Computed values

crystal	space group	functional	average volume per atom [A^3/atom]
CaSn	Cmcm	PET-OMAD-S (machine-learned potential)	29.3